Calculations on a surface Hf atom (bonded to 6 O, and to N of the adsorbate; 1.8 Å below the adsorbate-free surface's top heavy atom) beside intact adsorbed SiH3(NMe2) on hydroxylated (-111) face of monoclinic-phase HfO2 bearing 2.3 terminal and 2.3 bridging OH groups per square nanometer (surface concentration Γ = 0.76 nm⁻²) with HSE06 ΔSCF on r2SCAN+rVV10 geometries (remark: its lab check passed, but had no case like this; its calibration, in a metal, may not carry over; less sure for a transition metal in a compound) yield a core-level Hf 4f7/2 binding energy (from the vacuum level of the adsorbate-free surface, calibrated to one measured line) of 21.42 eV.